Simulation summary

V2Si2O7 in P-1 was studied in r²SCAN+U, where its crystal density equals 3.77 g/cc and its energy relative to competing phases equals 44 meV atom⁻¹.
tetragonal Sc2HfSi in P42/n, #86 was studied in r²SCAN (remark: the magnetic order is undecided), where its magnetic moment equals 0.19 μ_B/atom.
rhombohedral FeAlCr2O6 in R3, #146 was studied in r²SCAN+U, where its magnetic moment equals 0.00 μ_B/atom.
Within r²SCAN+U, orthorhombic CoFeO(PO4) in Pnma, #62 is found to have a crystal density of 4.27 g/cc and an energy relative to competing phases of -9 meV atom⁻¹.